Within r²SCAN, Sn3Mg2 (space group Imma) is found to have a volume-normalized absorption cross section of a small nanosphere in water (400–700 nm) of 21 μm²/μm³ and a volume-normalized absorption cross section of a small nanosphere in water (700–1350 nm) of 0.87 μm²/μm³.
Sn2ZnCa3 (space group Pnma) was studied in r²SCAN, where its net spin magnetisation including spin-orbit coupling equals 0.23 μB per formula unit.
Within r²SCAN, SrCa2P2O8 (space group R-3m) is found to have a rigidity modulus of 45.7 GPa, a Young's modulus E of 120 GPa, a transverse contraction ratio of 0.31, a mass per unit volume of 3.88 g/cm^3, a bulk modulus of 106 GPa and a universal anisotropy index A^U of 0.65.
Within r²SCAN, ScVO8Se2 (space group P21/c) is found to have a 2p orbital population per O atom (occupied states) of 4.8 and a normalized first moment of the occupied O 2p projected density of states about the VBM of -2.65 eV.